Computed values

HSE06 gives MgTiRuIr (F-43m) (-1% biaxial strain in the (111) plane) a calculated band-gap energy of 0.0 eV. GGA-PBEsol gives indium gallium aluminum phosphide (InGa₂Al₃P₆) (P3m1, trigonal) (remark: doubtful) an ε(0) of 12. DD-RSH-CAM gives CaO₇Si₂Sn (C2, monoclinic) a calculated band-gap energy of 7.8 eV. GGA-PBEsol predicts that the Zr-Cd compound Zr₅Cd (P4/mmm, tetragonal) has a softest optical mode frequency at q = 0 (negative if unstable) of 58.07 1/cm, a phonon-induced electrical resistivity parallel to the basal plane at 300 K of 50.52 micro-ohm cm, a c-axis ρ_e-ph at 300 K of 85.99 micro-ohm cm, an electron-phonon interaction constant lambda of 0.786 and an electron mean free path λ (300 K) of 2.355 nm. GGA-PBEsol gives Cs2SnHgCl6 (R-3) an ε(0) of 22. PBEsol+D3 predicts that barium magnesium fluoride (Ba₂MgF₆) (I4/mmm, tetragonal) (biaxial ε_∥ = -0.75%, (001) plane) has a strain energy of 0.663 meV per atom and an average in-plane normal stress (+ tensile, − compressive) of -0.971 GPa. GGA-PBEsol gives Li2AgAsS4 (I-42m) (remark: without LO-TO splitting) a highest Γ-point phonon frequency of 403 1/cm. optB88-vdW predicts that CdI2-type S₂Si (P-3m1, trigonal) (+2.25% uniaxial strain parallel to [11-20]) has a calculated minimum direct band gap of 1.907 eV. DD-RSH-CAM predicts that ordered CsSbS₀.₅TeSe₀.₅ (P1, triclinic) has a calculated minimum direct band gap of 2.506 eV. SCAN0 predicts that layered CoLiO₂ (R-3m, rhombohedral) (+1.2% uniaxial strain parallel to [1-100]) has a calculated minimum direct band gap of 5.943 eV. GGA-PBEsol predicts that Sn2CdS2Se (P3m1) has a bulk modulus B_0 of 65 GPa. HSE06 gives copper tin antimonide (CuSnSb₂) (Cmmm, orthorhombic) a V/N of 24 Å^3/atom. HSE06 predicts that AgAuCuTe₄V (P222, orthorhombic) has an E_f of -0.3 eV atom⁻¹. PET-MAD-S 1.6 (machine-learned potential) gives the Pd-In compound Pd₇In (I4/mmm, tetragonal) (+2% uniaxial strain parallel to [100]) a softest optical mode frequency at q = 0 (negative if unstable) of 90.93 1/cm. PET-OMAD-S (machine-learned potential) predicts that La3Y (Pm-3m) has a VRH shear modulus G of 5.71 GPa, a Hill-averaged Young's modulus of 16.03 GPa, a highest zone-center phonon frequency of the computed cell of 97.29 1/cm, an enthalpy of mixing ΔH_mix with respect to pure Fm-3m lanthanum and Fm-3m yttrium of 48.15 meV per atom, a Poisson's ratio ν_H in the Hill approximation of 0.403 and a longitudinal sound speed in the polycrystalline material of 2.363 km s⁻¹. PET-OMat-S (machine-learned potential) gives zinc-blende CdS (F-43m) (+2.4% uniaxial strain along [111]) a strain energy of 3.211 meV per atom and a uniaxial stress (tension positive) of 1.641 GPa.